Ti2HfGeO8 in C2, monoclinic / r²SCAN, of the electrons alone, at long wavelengths / optical birefringence 0.227 / index of refraction (n) 2.352
V6ZnMg8O24 in I-4, tetragonal, temperature: 300 / Boltzmann equation in the hybrid HSE06 / direction-averaged lattice thermal conductivity κ_lat at 300 K from the HSE06 phonon BTE 2.81 W/mK / lattice thermal conductivity along the least conductive direction at 300 K (BTE, HSE06) 1.89 W/mK / max-to-min anisotropy ratio of the phonon thermal conductivity at 300 K from HSE06 BTE calculations 1.73 / mean phonon Γ/ω (HSE06, 300 K) 2.9 % / HSE06 coherence fraction κC/(κP + κC) at 300 K 31 %
Ir2Ba2Ge in Immm, orthorhombic / DFT-r2SCAN / net magnetization 0.00 μB/atom
ZnMgS2 in P3m1, trigonal, temperature: 300 / Boltzmann equation in PET-MAD, on a structure that the potential relaxed and DFT didn't / directionally averaged lattice contribution to the thermal conductivity at 300 K (MLFF + BTE) 17.92 W/mK / phonon thermal conductivity in the direction of highest conductivity at 300 K from Boltzmann transport calculations with an ML potential 19.01 W/mK / lattice contribution to the thermal conductivity at 300 K, minimized over direction (Boltzmann equation, ML interatomic potential) 15.73 W/mK / ratio of maximum to minimum directional lattice thermal conductivity at 300 K from the Boltzmann transport equation with a machine learning interatomic potential 1.21 / isotopically pure mean κL at 300 K (MLIP, BTE) 18.79 W/mK / avg. phonon linewidth/frequency (300 K, BTE, ML potential) 1.05 %